Within PBE0-D3(BJ), the gas-phase reaction Ti(CF3)(NMe2)3 → Ti(CF3)(NMe2)2 + NMe2 is found to have a Ti-N distance to the leaving ligand in the reactant of 1.874 Å, a total Wiberg-Mayer bond order to the leaving ligand of 1.06, a relaxed force constant of the bond that breaks of 333 N/m, a Bader charge on the leaving ligand in the reactant of -0.46 e and an electronic dissociation energy to unrelaxed fragments of 374 kJ/mol.